| Compound | Symmetry | Functional | Remark | Heat of formation [eV/atom] |
|---|---|---|---|---|
| NaAuPb | Fmmm, no. 69 | optB88-vdW | doubtful: it includes the strain energy of another functional's geometry | -0.2 |